Simulation summary

compound, space group, method, Ba 5d partial density of states at the Fermi level per eV per Ba atom, Ni 3d partial density of states at the Fermi level per eV per Ni atom, Si 3p partial density of states at the Fermi level per eV per Si atom
NiBaSi, Pnma, DFT (r2SCAN), 0.49, 0.68, 0.61